Simulation summary

SiO2 (amorphous, free surface OH: 1.4 nm⁻²), etch step (*O)SiF3 + HF(g) + HF(g) → *OH + HF(g) + SiF4(g) (HF breaking the last Si-O back bond, with a second HF as the proton's relay; once the site has reacted with 2 HF), initial d(Si-F) = 1.56, 1.57, 1.58 Å and d(Si-O) = 1.59 Å at the reacting Si, 1.59 Å bond broken, cell area 1.45 nm² by HSE06-D3(BJ)//r2SCAN+rVV10 (remark: one patch of a glass that a learned potential made; one site of one small amorphous model; the surface is metastable, as it has a lower form) → computed band gap of the thin slab before the reaction step, including surface states 6.79 eV, highest occupied orbital energy of the initial slab on the absolute vacuum scale -8.91 eV, E_LUMO − E_vac of the slab before reaction -2.13 eV, computed HOMO–LUMO gap of the thin slab after the step (including surface states, any gaseous product removed) 6.78 eV, vacuum-aligned highest occupied level of the product slab, free of gaseous products -8.41 eV, lowest unoccupied energy level of the slab relative to vacuum after the reaction step and removal of any gaseous product -1.63 eV
Si0.5Ge0.5(100)-(2×1), with one Cl on each dimer atom, etch step (*Si)GeCl3 + Cl2(g) → *SiCl + GeCl4(g) (Cl2 breaking the last Ge-Si back bond; once the site has reacted with 2 Cl2), at the Ge that starts bonded to Cl at 2.18, Cl at 2.18, Cl at 2.19, Cl at 2.77 and Si at 2.53 Å, whose 2.53 Å bond breaks, 1.22 nm² cell by HSE06-D3(BJ)//r2SCAN+rVV10 (remark: includes the strain of a crowded layer; its k-points omit Γ, so the gap may be too wide; one random arrangement of the alloy) → computed band gap of the thin slab before the reaction step, including surface states 1.97 eV, highest occupied orbital energy of the initial slab on the absolute vacuum scale -6.83 eV, E_LUMO − E_vac of the slab before reaction -4.86 eV